Calculated properties

According to PBE, Ni2Au [C2/m] has a volume per atom of 13.4 Å³ per atom.
According to PET-OMAD-S (machine-learned potential), BaGa5 [P6/mmm] has a volume per atom of 21.8 Å³ per atom.